Compound; System; Method; Remark; Result
bare amorphous InGaZnO4; "surface Ga atom (bonded to 4 O, and to N of the adsorbate; 2.0 Å below the adsorbate-free surface's top heavy atom) beside intact adsorbed Sn(NMe2)4, coverage 0.86 per nm²"; HSE06 ΔSCF on r2SCAN+rVV10 geometries; "its lab check passed, but had no case like this; one small patch, and a learned potential made the glass"; Ga 2p3/2 chemical shift referenced to the substrate's own Ga 2p3/2 line 0.18 eV
GaBr₃/α-cristobalite SiO₂(101), single-silanol density 4.9 nm⁻²; molecularly adsorbed at 0.61 per nm²; HSE06-D3//r2SCAN+rVV10; "the same calculation in r2SCAN+rVV10 missed its lab check; counts from the monomer, though the vapour can be largely dimers"; electronic adsorption energy ΔE_ads, exothermic negative -1.31 eV
m-HfO₂; magnesium interstitial; r²SCAN; -; r_min(Mg–O), charge state q = +1 1.92 Å